* TMS-functionalized α-cristobalite SiO2(101) with 2.4 O-TMS and 2.4 OH per nm², C atom (in C5H2F6O2; bonded to 2 C and O) of reacted hexafluoroacetylacetone (enol) (turned into C6H5F6O2 (with CH3 from the slab, on Si)), surface coverage 0.61 nm⁻²: r2SCAN ΔSCF on r2SCAN+rVV10 geometries (remark: its lab check passed, but had no case like this; one of several forms of this termination; other products may be lower) core-level C 1s binding energy (from the vacuum level of the adsorbate-free surface, calibrated to one measured line) 291.80 eV
* aqueous-phase reaction of HF, aided by H3O⁺, with the silicon nitride model compound SiF3-NHSi(OH)3 to break the Si–N bond, 3 more waters included explicitly, 1 mol dm⁻³ etchant with its components already associated, proceeds associatively: r2SCAN-D4/SMD//B3LYP-D4 (remark: this method missed its lab check; ωB97M-V's Si-N barriers are far below those from measured etch rates) Gibbs energy barrier at 25 °C (largest rise from the reactants or any minimum reached first) 33.7 kJ/mol, log10 of the Eyring rate per bond in s⁻¹ (25 °C, 1 mol/L of preassociated etchant) 6.9